DFT results

According to BSE on r2SCAN, (HF)3(NF3) [P2_1] has a N K-edge linear dichroism of 12.458 Mb and a redshift of the first nitrogen K-edge peak from the conduction band onset by the Bethe-Salpeter equation of 9.5 eV.
At the BSE on r2SCAN level, (NO2)BrF6 [P2/m] shows a N K-edge linear dichroism of 23.135 Mb and a redshift of the first nitrogen K-edge peak from the conduction band onset by the Bethe-Salpeter equation of 8.8 eV.